Calculated properties

| formula | space group | system | method | remark | result |
|---|---|---|---|---|---|
| Al3Zr | #139 | freestanding nanowire (growth direction [110], diameter 0.79 nm), D0₂₃ structure, repeat unit Al12Zr4 (16 atoms) | PBEsol + non-self-consistent spin-orbit coupling on rescaled r2SCAN geometries | run without spin, though it may be magnetic | N(EF) 0.665 states/(eV atom) |
| amorphous Y2O3 network | - | reaction Y-O + NH3 → Y-NH2 + H-O of one molecule with one Y-O bond, at the bond with the most stable TS found | r2SCAN+rVV10 | barely checked against measurements; a learned potential made the glass; probably about 0.2 eV too low, to judge by coupled cluster on molecules; the search is unsure in glasses with a metal; the attacked bond doesn't fully break | activation energy relative to the molecule's lowest-energy state next to the bond 0.10 eV |
| cleavage of the Sc–O bond by aqueous F⁻ in the ScF2(H2O)-OSc(OH)2(H2O) cluster model of Sc2O3 | - | 3 additional explicit H₂O, etchant at 1 mol L⁻¹, path starting with binding of the new group at the metal center | ωB97M-V/C-PCM//B3LYP-D4 | this method missed its lab check; the metal has fewer neighbors than in many solids, so may react far more easily than its film; the metal may hold too few waters; ωB97M-V's barriers on metals are below measured ones; forms with a further bridge, which can be much lower, were left out | effective activation Gibbs energy at 25 °C (maximum rise above the lowest preceding minimum, reactants included) 54.0 kJ mol⁻¹; lg(k/s⁻¹) per bond from Eyring theory at 25 °C and c(etchant) = 1 mol/L 3.3 |
| clean Mo(110) surface | - | Cl atom (bonded to 3 Mo of the surface; one of 4 alike) of reacted GeCl4 (split into Ge (on Mo) and 4 × Cl (on Mo)), θ = 0.89 nm⁻² | r2SCAN ΔSCF on r2SCAN+rVV10 geometries | not checked against measurements; other products may be lower | ΔBE(Cl 2p3/2) vs. Cl bonded to Ge in GeCl4(g) (adsorbate-free surface work function Φ added) -2.60 eV; Cl 2p3/2 BE shift, initial-state part (adsorbate-free surface WF added, reference: Cl bonded to Ge in gas-phase GeCl4) 0.36 eV; electronic relaxation part of the work-function-corrected chlorine 2p3/2 XPS shift vs. Cl attached to Ge in GeCl4 vapour (Φ of the adsorbate-free surface added) -2.96 eV |
| amorphous La2Si2O7 network | - | reaction Si-O + H2S → Si-SH + H-O of one molecule with one Si-O bond, one site chosen for a low-lying TS, bond length 1.61 Å, attacked Si neighbors: 4 O, leaving O neighbors: 1 Si + 2 La, angles to the bond: 99°, 109° | rev-vdW-DF2 on r2SCAN+rVV10 geometries | the same calculation in r2SCAN+rVV10 missed its lab check on reaction energies; a learned potential made the glass; other bonds change too; the search is unsure in glasses with a metal; the attacked bond doesn't fully break | E(product) − E(empty glass) − E(free molecule) 0.82 eV |
| hydroxylated monoclinic ZrO2(-111) (bridging OH density 4.5 nm⁻²) | - | band of the Hf-Cl stretch of Cl bonded to Hf (mixed with the antisymmetric Zr-O stretch of O bonded to Hf and two Zr; one mode per cell) at the reacting site after the step O-H* + HfCl4 → O-HfCl3* + HCl, cell area 1.3 nm² | r2SCAN+rVV10 | not checked against measurements; the product may have lower forms; less sure, as it couples to atoms that were held | infrared band strength per cell for out-of-plane polarisation 10 km/mol |
| hydroxylated monoclinic HfO2 (-111) facet with 2.3 terminal OH and 2.3 μ-OH groups per nm² | - | O atom (bonded to C and Hf, and to Hf of the surface; one of 2 alike) of intact adsorbed Hf(OtBu)4, θ = 0.57 nm⁻² | PBEsol ΔSCF on r2SCAN+rVV10 geometries | not checked against measurements | core-level O 1s binding-energy shift (relative to O bonded to C and Hf in gaseous Hf(OtBu)4) -0.22 eV |
| hydroxyl-terminated α-Al2O3(0001), 15.3 bridging OH per nm² | - | reaction O-AlMe(OiPr)* + O3 → O-AlMe(OCMe2-OOOH)* (oxidant's insertion; following O-H* + AlMe2(OiPr) → O-AlMe(OiPr)* + CH4; the grafted Al is bonded to one O and one OH of the surface), 1.37 nm² surface cell | transition-state theory on HSE06-D3(BJ)//r2SCAN+rVV10 | not checked against measurements; a barrierless path may exist; a higher saddle may lie on the way; a lower path may exist; a spin crossing wasn't calculated; one determinant describes ozone poorly | base-10 logarithm of the per-site rate (s⁻¹, per free site) of barrier crossing from the gas at 1 Torr and 200 °C 3.5; base-10 logarithm of the per-site rate (s⁻¹, per free site) of barrier crossing from the gas at 1 Torr and 300 °C 3.3; base-10 logarithm of the per-site rate (s⁻¹, per free site) of barrier crossing from the gas at 1 Torr and 400 °C 3.2 |
| amorphous TiSi2O6 network | - | reaction Si-O + H2O → Si-OH + H-O of one molecule with one Si-O bond, one site chosen for a low-lying TS, bond length 1.61 Å, attacked Si neighbors: 4 O, leaving O neighbors: 1 Si + 2 Ti, angles to the bond: 111°, 138° | transition-state theory on r2SCAN+rVV10 | not checked against measurements; a learned potential made the glass; other bonds change too; may be several orders of magnitude too high; the search is unsure in glasses with a metal; the attacked bond doesn't fully break; counted from a lower form of the glass; no tunnelling or back reaction | reaction rate per bond at 25 °C in equilibrium with a gas reservoir at 1 bar (log10 of the value in s⁻¹) -2.8 |
| non-crystalline In–Ga–Zn oxide with [In]:[Ga]:[Zn] = 2:3:1 | - | O atom (bonded to 1 In, 2 Ga and 1 Zn; 2.84 Å from the defect) at an O vacancy (charge 0; the missing O was bonded to 1 In and 2 Ga; nearest metals Ga at 1.6 Å, In at 1.7 Å, Ga at 2.8 Å, Ga at 3.2 Å and Ga at 3.6 Å) | LAK on r2SCAN geometries | such values missed their lab check; a learned potential made the glass; includes a lasting rearrangement of the glass | C_Q(¹⁷O) 2.03 MHz |
| RhCl(ads) on Rh(100) | - | - | r2SCAN+rVV10//rev-vdW-DF2 | the same calculation in rev-vdW-DF2 missed its lab check | energy of formation from Rh(s), HCl(g) and H2(g) -0.58 eV |
| amorphous InGaO_x (In/Ga = 1/1) | - | In atom (neighbours O at 2.12, 2.13, 2.15, 2.29, 2.29 and 2.31 Å; nearest metal Ga at 2.96 Å), no defects, quench #8 | r2SCAN meta-GGA | not checked against measurements; a learned potential made the glass | initial-state In 1s core-level binding energy shift relative to the In average in the defect-free film 0.13 eV |
| α-cristobalite SiO2(101) with 4.9 single silanols per nm² | - | C atom (in C10H10LaO3; bonded to H, O and 2 C; one of 2 alike) of the adsorbed product of the step O-La(C5H5)2* + O3 → O-La(C5H5)(C5H5O3)* (earlier: LaCp3 binds at O-H and loses Cp as CpH), coverage 0.61 per nm² | r2SCAN on r2SCAN+rVV10 geometries | the product may have lower forms | Q_Bader of C (ground state) 0.41 e |
| hydroxylated MgO(111), with 13.1 bridging OH per nm² | - | etch step *Mg + *OH + HCl(g) + H2O(g) → *Mg-Cl + H2O(g) + H2O(g) (HCl turning OH into H2O, with H2O as the proton's relay), 0.91 nm² cell | HSE06-D3(BJ)//r2SCAN+rVV10 | not checked against measurements; a higher saddle may lie on the way; a lower path may exist; the saddle covers only a later part of the step; the saddle covers only part of the step; the saddle may be that of another motion | ΔE‡_rev (from an intermediate) 0.41 eV |
| polar orthorhombic HfO2 (space group 29) with cation-site Mg at 6.25% and compensating O vacancies on 3.12% of the O sublattice | - | (111) film, 0% biaxial strain, Hf30Mg2O62 SQS cell, homogeneous polarization switching via the tetragonal phase | r2SCAN meta-GGA | not checked against measurements; the tetragonal structure is distorted | ferroelectric switching barrier 47.0 meV per formula unit; energy of the switched state referenced to the as-built state, dopants staying on the same sites 2.7 meV per formula unit; switched charge density along c divided by two (Ps) 45.2 μC/cm² |
| HfSi2 | Cmcm | free-standing 3.16 nm thick (010) film, 21 atomic layers, both faces Si-terminated and cut 2.10 Å above the next Hf layer | PBEsol on rescaled r2SCAN geometries | not checked against measurements | excess energy with respect to bulk at 0 K with diamond-cubic silicon as the reference for surplus atoms 0.111 eV per atom; nominal-area surface energy γ (0 K, excess atoms at the chemical potential of bulk Si in the diamond structure) 1.75 J m⁻² |
| SiF2(NH2)2 + NH3 → SiF(NH2)3 + HF (gas-phase protonolysis) | - | - | ωB97X-D3(BJ) | - | length of the reacting Si–F bond in the first reactant 1.60 Å; Si-F Mayer BO (reacting bond, reactant 1) 1.11; Si partial charge in the first reactant (Hirshfeld scheme) 0.55 e; H–N bond length (reacting bond, second reactant) 1.01 Å; H-N Mayer BO (reacting bond, reactant 2) 1.00 |
| NiSi2 | #225 | randomly distributed W_Ni substitutional defects, 9% of Ni sites, equivalent to 2.9 per 100 total lattice sites | DFT (PBEsol) | - | mass per unit volume 5.24 g/cc; (V − V_perfect)/V_perfect at equal number of lattice sites (uncertainty ≥ 0.5 pp) 1.8 % |
| non-crystalline In–Ga–Zn oxide with [In]:[Ga]:[Zn] = 4:1:1 | - | Ga atom (neighbours O at 1.84, 1.90, 2.01, 2.03 and 2.03 Å; nearest metal Zn at 2.81 Å), no defects, quench #6 | r2SCAN ΔSCF | not checked against measurements; a learned potential made the glass | Ga 2p core-level binding energy shift relative to the Ga average in the defect-free film 0.08 eV |
| zircon-type ZrSiO4 | - | hydrogen interstitial neighboring the hydrogen interstitial, charge +1, spin 1/2, about C1 symmetry, nucleus: Zr with 8 O at 2.16 to 2.49 Å, with the most spin | DD-PBE0 on HSE06 geometries | hardly checked against measurements for such a metal; this charge is never the stable one; much of the isotropic part may be the PAW potential's error; the isotropic part is numerically unsure by about 3 MHz; the orbital term is left out, and may be large; the isotropic part lacks core polarization | isotropic ⁹¹Zr HFCC 177 MHz |
| the product complex of the gas-phase ligand exchange NbH3F2 + SiH4 → NbH4F + SiH3F | - | singlet | ωB97M-V//ωB97X-D3(BJ) | not checked against measurements | 298 K enthalpy referenced to the isolated reactants 13.4 kJ mol⁻¹ |
| H_i in the interface region of Al2O3 on In-terminated InP(001) | - | 1.5 Å into the InP from interface 2, the lower cation-terminated (001) face of InP against Al2O3, bonded to 1 P at charge +1, bonded to 2 In at charge -1 | r2SCAN meta-GGA | one site in one model; shallow levels aren't counted | thermodynamically stable charge state for all Fermi levels in the InP gap 1 e |
| Hf | #194 | under (0001)[2-1-10] shear, all other stress components relaxed | r2SCAN meta-GGA | - | length of the most stretched Hf–Hf bond at 17.5% shear strain 3.410 Å; length of the most stretched Hf–Hf bond at 19.2% shear strain 3.446 Å; length of the most stretched Hf–Hf bond at 21% shear strain 3.483 Å |
| amorphous form of Ga2O3 | - | O atom (bonded to 3 Ga; 3.15 Å from the defect) (the higher in coupling of 2 such) at an O vacancy holding two H (charge +2; as one H on metal and a hydroxyl; the missing O was bonded to 3 Ga; nearest metals Ga at 1.7 Å, Ga at 2.1 Å, Ga at 2.9 Å, Ga at 3.3 Å and Ga at 3.4 Å) | LAK on r2SCAN geometries | such values missed their lab check; a learned potential made the glass | C_Q(¹⁷O) 5.54 MHz |